DFT results

| formula | symmetry | system | theory | remark | result |
|---|---|---|---|---|---|
| low-density a-InGaZnO4 (ρ = 5.24 g/cm³) | - | O atom (bonded to 2 Ga and 2 Zn; 3.28 Å from the defect) at an O vacancy (charge 0; the missing O was bonded to 1 Ga and 3 Zn; nearest metals Ga at 1.6 Å, Zn at 1.7 Å, Zn at 2.5 Å, Zn at 2.6 Å and Zn at 3.7 Å) | LAK on r2SCAN geometries | such values missed their lab check; a learned potential made the glass | nuclear quadrupole coupling constant C_Q of ¹⁷O 2.85 MHz |
| aqueous half-reaction [Cu(CH2N5)2(H2O)3] + e⁻ ⇌ [Cu(CH2N5)2]⁻ + 3 H2O | - | ligand, in any protonation state: 5-aminotetrazolate | ωB97M-V/C-PCM//B3LYP-D4 with no outer waters and a literature proton hydration energy | the same calculation in ωB97M-V/SMD missed its lab check | standard reduction potential vs. SHE 0.85 V |
| gas-phase reaction IrF3 + NH3 → IrF2(NH2) + HF | - | - | ωB97M(2)//PBE0-D3(BJ) | not checked against measurements; a ground state's spin is unsure | reaction enthalpy at 298 K -86.6 kJ/mol |
| the gas-phase dissociative ionization e⁻ + TaF5(py) → TaF5⁺ + pyridine + 2 e⁻ | - | py: pyridine | PBE0-D3(BJ)//ωB97X-D3(BJ) | not checked against measurements | Eth (thermochemical, 0 K) 14.65 eV |
| NH3 adsorbed on fluorinated monoclinic ZrO2(001) with 7.5 bridging F per nm² | - | 0.93 intact molecules per nm² | r2SCAN+rVV10 | not checked against measurements | energy of adsorption, negative when adsorption is favorable -1.47 eV |
| amorphous Si3N4 with one added La atom | - | charge state +3, EF at midgap, averaged over the lowest-energy site of each cell | HSE06 on r2SCAN geometries | not checked against measurements; a learned potential made the glass; the guest binds to a flaw of the glass in some cells | solution energy relative to an isolated La atom -4.92 eV |
| reaction LaS⁺(g) → La⁺(g) + S(g) | - | - | ωB97M-V//ωB97X-D3(BJ) | not checked against measurements; an atom's spin-orbit lowering may be too small | energy of dissociation at 0 K 5.68 eV |
| fluorinated cubic Y2O3(111) (bixbyite structure, θ_F = 9.3 nm⁻²) | - | surface F atom (bonded to 4 Y; 1.6 Å below the surface's top heavy atom) | PBEsol ΔSCF on r2SCAN+rVV10 geometries | its lab check passed, but had no case like this; one of several forms of this termination | F 1s binding energy (referenced to the vacuum level, calibrated to one measured line) 690.16 eV |
| (101)-oriented α-cristobalite SiO2 with surface concentrations of 2.4 × 10¹⁴ OSi(CH3)3/cm² and 2.4 × 10¹⁴ OH/cm² | - | C atom (bonded to 3 H and C; one of 3 alike) of intact adsorbed AlEt3, adsorbed at an areal density of 0.61/nm² | r2SCAN+rVV10 | one of several forms of this termination | smallest bond length d(C–H) 1.09 angstrom; maximum bond distance r_max(C–H) 1.10 angstrom; interatomic distance between bonded C atoms 1.53 angstrom; z coordinate relative to the highest non-hydrogen atom of the slab without adsorbate 0.9 angstrom |
| bare (0001) face of ruthenium | - | tetrakis(dimethylamido)hafnium adsorbed on a full inhibitor layer of methanesulfonic acid (bound by MeSO3H → CH3SO3* + ½ H2; 5.7 per nm²), less one molecule per cell,, simulation cell cross-section 1.57 nm² | optB88-vdW//r2SCAN+rVV10 | not checked against measurements; the inhibitors move aside, over an unknown barrier | molecular adsorption energy (negative if bound) -1.56 eV |
| polar orthorhombic (Pca21) HfO2 | - | (111) film at +3% biaxial strain, uniform polarization reversal with oxygen crossing the cation planes, through Pbcm | r2SCAN+rVV10 | - | anion switching displacement relative to the cations (mean) 0.779 angstrom; path-averaged effective charge of an anion -2.05 e |
| a-In–Ga–Zn–O with cation ratio In:Ga:Zn = 2:1:1 | - | H atom (neighbours In at 1.84 Å (which has 4 O), In at 2.05 Å (5 O); nearest O at 2.96 and 2.96 Å) at an O vacancy holding one H (charge -1; as H on metal; the missing O was bonded to 4 In; nearest metals In at 1.9 Å, In at 2.4 Å, In at 2.7 Å, In at 2.9 Å and In at 3.5 Å) | r²SCAN | such values missed their lab check, which had only other elements; a learned potential made the glass; it may ionize in a larger cell; metals trap two of the electrons, and in HSE06 such forms are almost never as stable as charge +1 | ²H quadrupole coupling C_Q (eQV_zz/h) 0.057 MHz; η (EFG) 0.14 |
| zinc-blende-type ZnO alloyed with Be at a cation fraction of 41.7% | - | relaxed lattice parameters and positions (zero stress), one Zn28Be20O48 SQS, no configurational averaging | r²SCAN | not checked against measurements | energy above the wurtzite phase -8.3 meV per formula unit |
| AlSb | F-43m | interstitial Mg | HSE06 | a lower state may be missing; the guest may have taken a host atom's site; a further charge may be stable; this method missed its lab check | lowest stable charge state 0.00 e |
| three-coordinated Si defect (2 × N, 1 × O neighbors) near the interface of Si(001) with Si2N2O | - | 3.5 Å into the amorphous Si2N2O from interface 1, total charge 0, reaction: Si• + HF → Si-F + H | r2SCAN+rVV10 | one path at one site in one model; the released atom ends up bonded, not free; an end point may not be fully relaxed; not checked against measurements | activation energy of the forward reaction 0.91 eV; barrier height for the reverse reaction 1.51 eV; reaction energy (negative = exothermic) -0.61 eV |
| vitreous Si3N4 | - | one Ne atom | transition-state theory on rev-vdW-DF2 on r2SCAN+rVV10 geometries | not checked against measurements; a learned potential made the glass; uncertain by an order of magnitude or more; a real film may be far more permeable; in some cells the top is approximate, as no saddle converged | log10 P (P in mol m⁻¹ s⁻¹ Pa⁻¹, dilute gas, 25 °C, median of 5 cells) -89.0; log10 P (P in mol m⁻¹ s⁻¹ Pa⁻¹, dilute gas, 200 °C, median of 5 cells) -61.4; log10 P (P in mol m⁻¹ s⁻¹ Pa⁻¹, dilute gas, 400 °C, median of 5 cells) -47.4; log10 P (P in mol m⁻¹ s⁻¹ Pa⁻¹, dilute gas, 900 °C, median of 5 cells) -33.2 |